With DFT (r2SCAN), we obtain for ordered Mg$_{0.8}$Zn$_{0.2}$Ga [P4/mmm] a shortest Ga–Ga distance of 2.69 Å, a distance between the nearest zinc and gallium atoms of 2.77 Å and a distance between the nearest magnesium and gallium atoms of 2.90 Å.
Calculations on TaWMn4 [P-3m1] with DFT (r2SCAN) yield a shortest Mn–Mn distance of 2.37 Å, a distance between the nearest tungsten and manganese atoms of 2.81 Å and a distance between the nearest tantalum and manganese atoms of 2.83 Å.
Calculations on Sc5ZrIn3 [P63/mcm] with DFT (r2SCAN) yield a distance between the nearest scandium and indium atoms of 2.90 Å, a shortest Sc–Sc distance of 3.13 Å and a shortest Zr–Zr distance of 3.13 Å.
Calculations on Zr$_3$Pd$_4$Zn$_4$ [Immm] with DFT (r2SCAN) yield a distance between the nearest palladium and zinc atoms of 2.54 Å and a shortest Zr–Zr distance of 2.89 Å.
Calculations on SrCu$_2$GaSe$_4$ [I-42m] with DFT (r2SCAN) yield a distance between the nearest gallium and selenium atoms of 2.41 Å, a distance between the nearest copper and selenium atoms of 2.49 Å and a distance between the nearest strontium and selenium atoms of 3.13 Å.
Calculations on SrNiRhAs$_2$ [P4/nmm] with DFT (r2SCAN) yield a distance between the nearest nickel and arsenic atoms of 2.40 Å, a distance between the nearest rhodium and arsenic atoms of 2.53 Å and a distance between the nearest strontium and arsenic atoms of 3.18 Å.
Calculations on VPt$_3$Zn$_2$ [P4/mmm] with DFT (r2SCAN) yield a distance between the nearest platinum and zinc atoms of 2.65 Å and a distance between the nearest vanadium and platinum atoms of 2.70 Å.
Calculations on RbCeCoS$_3$ [Cmcm] with r²SCAN+rVV10 yield a distance between the nearest cobalt and sulfur atoms of 2.27 Å, a distance between the nearest cerium and sulfur atoms of 2.77 Å and a distance between the nearest rubidium and sulfur atoms of 3.31 Å.
With r²SCAN+U, we obtain for KBe$_2$CrF$_8$ [R-3] a distance between the nearest beryllium and fluorine atoms of 1.48 Å, a distance between the nearest chromium and fluorine atoms of 1.91 Å and a distance between the nearest potassium and fluorine atoms of 2.82 Å.
Calculations on Mg$_4$Co$_2$In$_5$ [P2/m] with DFT (r2SCAN) yield a shortest Co–Co distance of 2.29 Å, a distance between the nearest magnesium and cobalt atoms of 2.66 Å, a distance between the nearest cobalt and indium atoms of 2.79 Å and a shortest In–In distance of 3.06 Å.
With DFT (r2SCAN), we obtain for VCrP [P-62m] a distance between the nearest chromium and phosphorus atoms of 2.25 Å and a distance between the nearest vanadium and phosphorus atoms of 2.47 Å.
Calculations on ordered Cs$_{0.5}$Rb$_{1.5}$Te [P-4m2] with r²SCAN+rVV10 yield a distance between the nearest rubidium and tellurium atoms of 3.68 Å and a distance between the nearest cesium and tellurium atoms of 3.75 Å.
Calculations on Li$_2$TlAlSe$_4$ [I-4] with r²SCAN+rVV10 yield a distance between the nearest aluminum and selenium atoms of 2.39 Å, a distance between the nearest lithium and selenium atoms of 2.52 Å and a distance between the nearest thallium and selenium atoms of 2.66 Å.
Calculations on LaCeO2Te [I4mm] with DFT (r2SCAN) yield a distance between the nearest cerium and oxygen atoms of 2.36 Å, a distance between the nearest lanthanum and oxygen atoms of 2.39 Å and a distance between the nearest cerium and tellurium atoms of 3.57 Å.
Calculations on HfCuAgZn [F-43m] with DFT (r2SCAN) yield a distance between the nearest copper and zinc atoms of 2.74 Å, a distance between the nearest hafnium and silver atoms of 2.74 Å and a distance between the nearest hafnium and copper atoms of 2.74 Å.
With r²SCAN+rVV10, we obtain for C$_{14}$H$_{19}$NO [Pc] a distance between the nearest hydrogen and oxygen atoms of 1.00 Å, a distance between the nearest hydrogen and nitrogen atoms of 1.02 Å, a distance between the nearest carbon and hydrogen atoms of 1.08 Å and a shortest C–C distance of 1.33 Å.
Calculations on SrMgSi [Pnma] with DFT (r2SCAN) yield a distance between the nearest magnesium and silicon atoms of 2.79 Å and a distance between the nearest strontium and silicon atoms of 3.24 Å.
Calculations on Ti$_2$Si [I4/mcm] with DFT (r2SCAN) yield a shortest Si–Si distance of 2.46 Å and a distance between the nearest titanium and silicon atoms of 2.63 Å.
Calculations on TiNbO4 [P-1] with r²SCAN+U yield a distance between the nearest niobium and oxygen atoms of 1.87 Å and a distance between the nearest titanium and oxygen atoms of 1.95 Å.
Calculations on Sc2Pt2Al [Immm] with DFT (r2SCAN) yield a distance between the nearest platinum and aluminum atoms of 2.55 Å and a distance between the nearest scandium and platinum atoms of 2.77 Å.
With r²SCAN+rVV10, we obtain for USnF$_6$ [P2/c] a distance between the nearest tin and fluorine atoms of 2.15 Å and a distance between the nearest uranium and fluorine atoms of 2.21 Å.
Calculations on TiOsSi [Ima2] with DFT (r2SCAN) yield a distance between the nearest osmium and silicon atoms of 2.41 Å and a distance between the nearest titanium and silicon atoms of 2.61 Å.
Calculations on Ti$_4$MoIr$_5$ [P4/mmm] with DFT (r2SCAN) yield a distance between the nearest titanium and iridium atoms of 2.69 Å and a distance between the nearest molybdenum and iridium atoms of 2.77 Å.
With DFT (r2SCAN), we obtain for RhIr [C2/m] a shortest Ir–Ir distance of 2.67 Å and a shortest Rh–Rh distance of 2.68 Å.
Calculations on La4Ir2S [C2/m] with DFT (r2SCAN) yield a distance between the nearest lanthanum and iridium atoms of 2.82 Å and a distance between the nearest lanthanum and sulfur atoms of 3.06 Å.
Calculations on CaLaAl [P6$_3$/mmc] with DFT (r2SCAN) yield a distance between the nearest lanthanum and aluminum atoms of 3.16 Å and a shortest Ca–Ca distance of 3.49 Å.
Calculations on Sc$_2$Ru$_2$Ga [Immm] with DFT (r2SCAN) yield a shortest Ru–Ru distance of 2.46 Å, a distance between the nearest ruthenium and gallium atoms of 2.56 Å and a distance between the nearest scandium and ruthenium atoms of 2.72 Å.
With DFT (r2SCAN), we obtain for Zr$_{21}$S$_8$ [I4/m] a distance between the nearest zirconium and sulfur atoms of 2.60 Å.
With r²SCAN+rVV10, we obtain for NiV$_2$Se$_4$ [P-3m1] a distance between the nearest vanadium and selenium atoms of 2.49 Å and a distance between the nearest nickel and selenium atoms of 2.50 Å.
With DFT (r2SCAN), we obtain for LiAcIrO$_5$ [C2/c] a distance between the nearest lithium and oxygen atoms of 1.87 Å, a distance between the nearest iridium and oxygen atoms of 1.91 Å and a distance between the nearest actinium and oxygen atoms of 2.51 Å.
With r²SCAN+rVV10, we obtain for La4Sb2O [P21/m] a distance between the nearest lanthanum and oxygen atoms of 2.33 Å and a distance between the nearest lanthanum and antimony atoms of 3.22 Å.
With r²SCAN+U+rVV10, we obtain for Tl$_6$MnI$_8$ [P-31m] a distance between the nearest manganese and iodine atoms of 2.95 Å and a distance between the nearest thallium and iodine atoms of 3.41 Å.